compound	symmetry	theory	remark	volume [Å³ per atom]
ordered Ba0.5Sr0.5NbO3	Fm-3m, no. 225	DFT (PBEsol)	-	13
MnZnTe2	R3m	SevenNet-0 (machine-learned potential)	not the ground state	31